(011̄4) La₂Nd₄SiTe₅ surface (space group P3̄m1); RPBE; adsorption energy of H by RPBE: -0.22 eV
(101̄10) Fe₂Co₂NiAl₅ surface (space group R3̄m), slab: large; RPBE; adsorption energy of H by RPBE: -0.63 eV; adsorption energy of N by RPBE: -0.69 eV; adsorption energy of H less that of N by RPBE: 0.06 eV
(001) ZrPdAu₂ surface (space group Pmmn); RPBE; adsorption energy of H by RPBE: 0.01 eV
(116) TbY₂Ni₆B₆C₃ surface (space group I4/mmm); RPBE; adsorption energy of H by RPBE: -0.55 eV
(100) LiTi₂O₄ spinel surface, slab: large; RPBE; adsorption energy of H by RPBE: 0.07 eV
Ni4Pt5 (space group C2/m), (11-3) surface; RPBE; adsorption energy of H by RPBE: -0.36 eV; adsorption energy of OH by RPBE: 0.39 eV; adsorption energy of H less that of OH by RPBE: -0.75 eV
(301) LiReO₃ surface (space group Im3̄), slab: large; RPBE; adsorption energy of H by RPBE: -0.44 eV
(001) Ta₁₂W₄InSe₇ surface (space group P4mm), slab: large; RPBE (remark: relaxed again to a c axis 8% longer than its try's); adsorption energy of H by RPBE: 0.11 eV; adsorption energy of N by RPBE: -1.40 eV; adsorption energy of H less that of N by RPBE: 1.51 eV
(001) SrRu₂As₂ surface (space group I4/mmm), slab: large; RPBE; adsorption energy of H by RPBE: 0.38 eV
Pd15B2 (space group P3), (0001) surface, slab: large; RPBE; adsorption energy of H by RPBE: -0.49 eV; adsorption energy of O by RPBE: 1.17 eV; adsorption energy of H less that of O by RPBE: -1.66 eV
(001) Mn₂IrAg surface (space group P4/mmm), slab: large; RPBE (remark: relaxed again to a volume 8% larger than its try's); adsorption energy of H by RPBE: -0.26 eV; adsorption energy of N by RPBE: -0.96 eV; adsorption energy of H less that of N by RPBE: 0.70 eV
(010) Mg₃Ni₂ surface (space group Cmmm); RPBE; adsorption energy of H by RPBE: -0.34 eV
(111) NiPt surface (space group Fd3̄m); RPBE; adsorption energy of H by RPBE: -0.48 eV; adsorption energy of OH by RPBE: -0.05 eV; adsorption energy of H less that of OH by RPBE: -0.43 eV
RhPdIn2 (space group Fm-3m), (110) surface; RPBE; adsorption energy of H by RPBE: -0.07 eV
(101̄2) SmZr₂N₃ surface (space group P3̄m1); RPBE; adsorption energy of H by RPBE: -0.27 eV
(001) Ta₂Nb₃V₂B₄C₄ surface (space group Immm); RPBE; adsorption energy of H by RPBE: 0.41 eV